With PBEsol on HSE06 geometries, we obtain for the Mn_Ga–Vac_N complex in gallium nitride (charge -1, spin 2, about C1 symmetry, nucleus: Ga with 3 N at 1.95 to 1.98 Å, 2.83 Å from the atom with the most spin) (remark: may be spin-contaminated) a ⁶⁹Ga quadrupole coupling constant of 18.8 MHz and a local spin population from Voronoi analysis of -0.005 electrons.